At the BEEF-vdW level, LaNi2Sb2 [I4/mmm] shows a density of states within about 0.2 eV of the Fermi energy of 0.438 states/eV per atom.